Calculated properties

r2SCAN run on Ta3SiS6 in P63/mcm finished: imaginary part of the interband dielectric function at 0.5 eV = 18, imaginary part of the interband dielectric function at 0.75 eV = 5.7, imaginary part of the interband dielectric function at 1 eV = 2.7, imaginary part of the interband dielectric function at 1.25 eV = 0.35, imaginary part of the interband dielectric function at 1.5 eV = 0.14, imaginary part of the interband dielectric function at 2 eV = 5.4
r2SCAN run on CoRhZnSn in F-43m finished: imaginary part of the interband dielectric function at 0.5 eV = 18, imaginary part of the interband dielectric function at 0.75 eV = 15, imaginary part of the interband dielectric function at 1 eV = 18, imaginary part of the interband dielectric function at 1.25 eV = 23, imaginary part of the interband dielectric function at 1.5 eV = 29, imaginary part of the interband dielectric function at 2 eV = 17
r2SCAN run on Ti2Pt9Sn in P4/mmm finished: imaginary part of the interband dielectric function at 3 eV = 26, imaginary part of the interband dielectric function at 5 eV = 7.4
r2SCAN run on MgRu2As2 in I4/mmm finished: imaginary part of the interband dielectric function at 3 eV = 12, imaginary part of the interband dielectric function at 5 eV = 12
r2SCAN run on Fe2NiCu in Pmmm finished: imaginary part of the interband dielectric function at 0.5 eV = 44, imaginary part of the interband dielectric function at 0.75 eV = 24, imaginary part of the interband dielectric function at 1 eV = 17, imaginary part of the interband dielectric function at 1.25 eV = 19, imaginary part of the interband dielectric function at 1.5 eV = 20, imaginary part of the interband dielectric function at 2 eV = 21
r2SCAN run on Mn5Fe3 in Cmmm finished: imaginary part of the interband dielectric function at 3 eV = 21, imaginary part of the interband dielectric function at 5 eV = 7.0
r2SCAN run on Y2Zn3Sn3 in Pmmm finished: imaginary part of the interband dielectric function at 0.5 eV = 103, imaginary part of the interband dielectric function at 0.75 eV = 44, imaginary part of the interband dielectric function at 1 eV = 34, imaginary part of the interband dielectric function at 1.25 eV = 29, imaginary part of the interband dielectric function at 1.5 eV = 35, imaginary part of the interband dielectric function at 2 eV = 26
r²SCAN+rVV10 run on KHPo in Pm finished: imaginary part of the interband dielectric function at 0.5 eV = 0.00, imaginary part of the interband dielectric function at 0.75 eV = 0.01, imaginary part of the interband dielectric function at 1 eV = 0.11, imaginary part of the interband dielectric function at 1.25 eV = 0.13, imaginary part of the interband dielectric function at 1.5 eV = 0.10, imaginary part of the interband dielectric function at 2 eV = 0.05
r2SCAN run on CaScAu4Ga2 in R-3m finished: imaginary part of the interband dielectric function at 3 eV = 7.9, imaginary part of the interband dielectric function at 5 eV = 7.1
r2SCAN run on Nb6WIr in Amm2 finished: imaginary part of the interband dielectric function at 3 eV = 18, imaginary part of the interband dielectric function at 5 eV = 18
r²SCAN+rVV10 run on Mg3InTe4 in I-42m finished: imaginary part of the interband dielectric function at 0.5 eV = 0.00, imaginary part of the interband dielectric function at 0.75 eV = 0.00, imaginary part of the interband dielectric function at 1 eV = 0.00, imaginary part of the interband dielectric function at 1.25 eV = 0.17, imaginary part of the interband dielectric function at 1.5 eV = 1.6, imaginary part of the interband dielectric function at 2 eV = 1.8
r2SCAN run on Mo2AlB2 in P4/mbm finished: imaginary part of the interband dielectric function at 3 eV = 26, imaginary part of the interband dielectric function at 5 eV = 11
r2SCAN run on Zr5MoRu4 in P4/mmm finished: imaginary part of the interband dielectric function at 0.5 eV = 51, imaginary part of the interband dielectric function at 0.75 eV = 33, imaginary part of the interband dielectric function at 1 eV = 23, imaginary part of the interband dielectric function at 1.25 eV = 25, imaginary part of the interband dielectric function at 1.5 eV = 30, imaginary part of the interband dielectric function at 2 eV = 24
r2SCAN run on Ca2ScPd4Sn3 in P-4m2 finished: imaginary part of the interband dielectric function at 0.5 eV = 73, imaginary part of the interband dielectric function at 0.75 eV = 62, imaginary part of the interband dielectric function at 1 eV = 31, imaginary part of the interband dielectric function at 1.25 eV = 22, imaginary part of the interband dielectric function at 1.5 eV = 18, imaginary part of the interband dielectric function at 2 eV = 11
r2SCAN run on HfPd in Pm-3m finished: imaginary part of the interband dielectric function at 0.5 eV = 57, imaginary part of the interband dielectric function at 0.75 eV = 50, imaginary part of the interband dielectric function at 1 eV = 20, imaginary part of the interband dielectric function at 1.25 eV = 10, imaginary part of the interband dielectric function at 1.5 eV = 11, imaginary part of the interband dielectric function at 2 eV = 8.0
r2SCAN run on LaMnFeC2 in I-4m2 finished: imaginary part of the interband dielectric function at 3 eV = 12, imaginary part of the interband dielectric function at 5 eV = 11
r2SCAN run on ErAl in Pbcm finished: imaginary part of the interband dielectric function at 0.5 eV = 68, imaginary part of the interband dielectric function at 0.75 eV = 48, imaginary part of the interband dielectric function at 1 eV = 42, imaginary part of the interband dielectric function at 1.25 eV = 31, imaginary part of the interband dielectric function at 1.5 eV = 31, imaginary part of the interband dielectric function at 2 eV = 19
r2SCAN run on BaSr4Mg5 in P4/mmm finished: imaginary part of the interband dielectric function at 0.5 eV = 64, imaginary part of the interband dielectric function at 0.75 eV = 28, imaginary part of the interband dielectric function at 1 eV = 12, imaginary part of the interband dielectric function at 1.25 eV = 8.6, imaginary part of the interband dielectric function at 1.5 eV = 9.0, imaginary part of the interband dielectric function at 2 eV = 12
r2SCAN run on Pd5Pt4Ge4 in I4/m finished: imaginary part of the interband dielectric function at 0.5 eV = 58, imaginary part of the interband dielectric function at 0.75 eV = 51, imaginary part of the interband dielectric function at 1 eV = 46, imaginary part of the interband dielectric function at 1.25 eV = 34, imaginary part of the interband dielectric function at 1.5 eV = 26, imaginary part of the interband dielectric function at 2 eV = 19
r2SCAN run on Ni3In4 in C2/m finished: imaginary part of the interband dielectric function at 0.5 eV = 87, imaginary part of the interband dielectric function at 0.75 eV = 35, imaginary part of the interband dielectric function at 1 eV = 25, imaginary part of the interband dielectric function at 1.25 eV = 19, imaginary part of the interband dielectric function at 1.5 eV = 17, imaginary part of the interband dielectric function at 2 eV = 14
r2SCAN run on PtHg2 in P4/mmm finished: imaginary part of the interband dielectric function at 0.5 eV = 12, imaginary part of the interband dielectric function at 0.75 eV = 18, imaginary part of the interband dielectric function at 1 eV = 9.0, imaginary part of the interband dielectric function at 1.25 eV = 5.3, imaginary part of the interband dielectric function at 1.5 eV = 8.3, imaginary part of the interband dielectric function at 2 eV = 9.4
r²SCAN+rVV10 run on Y2Ru in I4/mmm finished: imaginary part of the interband dielectric function at 3 eV = 13, imaginary part of the interband dielectric function at 5 eV = 8.2
r2SCAN run on HfAgAu2 in Fm-3m finished: imaginary part of the interband dielectric function at 0.5 eV = 123, imaginary part of the interband dielectric function at 0.75 eV = 49, imaginary part of the interband dielectric function at 1 eV = 25, imaginary part of the interband dielectric function at 1.25 eV = 16, imaginary part of the interband dielectric function at 1.5 eV = 12, imaginary part of the interband dielectric function at 2 eV = 5.2
r2SCAN run on Sr2Cu3InGa4 in P-4m2 finished: imaginary part of the interband dielectric function at 0.5 eV = 87, imaginary part of the interband dielectric function at 0.75 eV = 40, imaginary part of the interband dielectric function at 1 eV = 27, imaginary part of the interband dielectric function at 1.25 eV = 19, imaginary part of the interband dielectric function at 1.5 eV = 19, imaginary part of the interband dielectric function at 2 eV = 14
r2SCAN run on Sc2Ni4ZnGa3 in P-4m2 finished: imaginary part of the interband dielectric function at 3 eV = 12, imaginary part of the interband dielectric function at 5 eV = 6.0
r2SCAN run on Mg5PdAg6 in Immm finished: imaginary part of the interband dielectric function at 0.5 eV = 119, imaginary part of the interband dielectric function at 0.75 eV = 49, imaginary part of the interband dielectric function at 1 eV = 21, imaginary part of the interband dielectric function at 1.25 eV = 10, imaginary part of the interband dielectric function at 1.5 eV = 6.6, imaginary part of the interband dielectric function at 2 eV = 6.2
r2SCAN run on YCo2Si4 in Pnma finished: imaginary part of the interband dielectric function at 0.5 eV = 31, imaginary part of the interband dielectric function at 0.75 eV = 25, imaginary part of the interband dielectric function at 1 eV = 17, imaginary part of the interband dielectric function at 1.25 eV = 14, imaginary part of the interband dielectric function at 1.5 eV = 15, imaginary part of the interband dielectric function at 2 eV = 20
r2SCAN run on YHf2Ga2 in P4/mbm finished: imaginary part of the interband dielectric function at 0.5 eV = 60, imaginary part of the interband dielectric function at 0.75 eV = 41, imaginary part of the interband dielectric function at 1 eV = 27, imaginary part of the interband dielectric function at 1.25 eV = 25, imaginary part of the interband dielectric function at 1.5 eV = 16, imaginary part of the interband dielectric function at 2 eV = 11
r2SCAN run on CaPdGa3 in Cmcm finished: imaginary part of the interband dielectric function at 0.5 eV = 47, imaginary part of the interband dielectric function at 0.75 eV = 48, imaginary part of the interband dielectric function at 1 eV = 43, imaginary part of the interband dielectric function at 1.25 eV = 32, imaginary part of the interband dielectric function at 1.5 eV = 26, imaginary part of the interband dielectric function at 2 eV = 23
r2SCAN run on Pt12Sn3Bi in P4/mmm finished: imaginary part of the interband dielectric function at 0.5 eV = 19, imaginary part of the interband dielectric function at 0.75 eV = 20, imaginary part of the interband dielectric function at 1 eV = 19, imaginary part of the interband dielectric function at 1.25 eV = 17, imaginary part of the interband dielectric function at 1.5 eV = 25, imaginary part of the interband dielectric function at 2 eV = 42
r²SCAN+rVV10 run on Sr3PdSn3Bi2 in P-62m finished: imaginary part of the interband dielectric function at 0.5 eV = 51, imaginary part of the interband dielectric function at 0.75 eV = 28, imaginary part of the interband dielectric function at 1 eV = 18, imaginary part of the interband dielectric function at 1.25 eV = 14, imaginary part of the interband dielectric function at 1.5 eV = 15, imaginary part of the interband dielectric function at 2 eV = 14
r2SCAN run on Mg2PdZnGa in P21/m finished: imaginary part of the interband dielectric function at 3 eV = 13, imaginary part of the interband dielectric function at 5 eV = 3.9